First-principles data

LAK run on (010)-oriented Ge6TeSe5 surface [Cm], 11.9 Å thick finished: IP = 5.07 eV
PBEsol+D3 run on (010)-oriented HgK2Te2 surface [C2/m], 10.6 Å thick finished: IP = 4.66 eV